We ran r2SCAN with HSE06 band edges on a $\mathrm{H_{i}}$ center in AuOF (R$\bar{3}$, #148) and found that its number of unpaired electrons per defect of charge +1 is 0.00 and its number of unpaired electrons per defect of charge 0 is 1.